Computed values

## amorphous SiO2 with 4.1 OH per nm², reaction OH* + MeSH → SMe* + H2O (MeSH = methanethiol), 1.45 nm² cell, gas at 10 Pa
transition-state theory on HSE06-D3(BJ)//r2SCAN+rVV10 results
remark: r2SCAN+rVV10 missed its lab check on sticking probabilities; one patch of a glass that a learned potential made; the adsorbed and transition states count from slightly different forms of the surface; the reference surface relaxed to a lower form; the slab has a lower form
Arrhenius activation energy of the reaction from the adsorbed state (250 °C): 1.78 eV
log10 of the rate constant of the reaction from the adsorbed state in s⁻¹ (250 °C): -6.3